Calculations on hexagonal AuCdGa [P-62m, #189] with r2SCAN yield a net magnetization of 0.00 μB/atom.